With rVV10, we obtain for monoclinic Ti2ZrMoSe8 in C2/m (remark: doubtful: differences from other cells or methods may come from unequal k-meshes, smearings or other settings) a spin polarization P close to the Fermi level of 17.29 %.
With GGA-PBEsol, we obtain for cubic Y3NpSb4 in Pm-3m a spin polarization P close to the Fermi level of 84.76 %, a largest atomic spin magnetic moment of 3.577 μ_B, a Hill-averaged shear modulus GH of 33.46 GPa, an E_VRH of 86.04 GPa, a Poisson's ratio from the Hill-averaged bulk and shear moduli of 0.285 and a longitudinal sound velocity vl (polycrystalline) of 3.931 km s⁻¹.
Calculations on manganese on the silicon site in 1T-SiTe2 in P-3m1 (1 out of 9) with rMS-RPBEl yield a spin polarization P close to the Fermi level of 0.07 % and a largest atomic spin magnetic moment of 3.142 μ_B.
With r²SCAN, we obtain for neutral cobalt on the indium site (next to 1 Co, 4 Hf, 5 In and 2 Zr) in monoclinic Hf2Zr2Co2In5 in P2/m (33 atoms per supercell) (remark: doubtful) a spin polarization P close to the Fermi level of -0.49 %, a net magnetic moment of the simulation cell (spin only) of 1.215 μ_B and a largest atomic spin magnetic moment of 1.853 μ_B.